Simulation summary

crystal & case & functional & remark & binding energy (positive if bound) relative to 2 free H atoms (charge 0 before and after) [eV] & binding energy (positive if bound) relative to 2 free H atoms (Fermi level at the VBM of Si0.75Ge0.25) [eV] \\
\hline
Si vacancy with added 2 H near the interface of pseudomorphic Si0.75Ge0.25 on Si(001) & depth in Si = 3.4 Å, relative to interface 1 & DFT (r2SCAN) & one site in one model; a nearby site is lower; a lower state of another sort isn't counted; not checked against measurements & 6.17 & 6.17 \\